rhombohedral TiMg2GeO6 (R3, #146), under biaxial strain of -3% in the (0001) plane, other dimensions fixed by GLLB-SC -> calculated VBM–CBM gap 6.1 eV